{"compound": "BaCdF4", "space_group": "C2/c", "method": "r2SCAN+rVV10", "magnetic moment per atom [μB/atom]": 0.00}
{"compound": "DyNiZn", "space_group": "P-62m", "method": "isotropic Eliashberg theory in r2SCAN", "isotropic Eliashberg T_c (r2SCAN, SOC-corrected where applicable) [K]": 2.3}
{"compound": "Al8SiO14", "space_group": "Pmc2_1", "method": "r2SCAN+rVV10", "formation energy per atom [eV per atom]": -3.21}
{"compound": "Pb3NaO6", "space_group": "R3", "method": "vdW-DF-cx", "average volume per atom [Å^3/atom]": 14.8}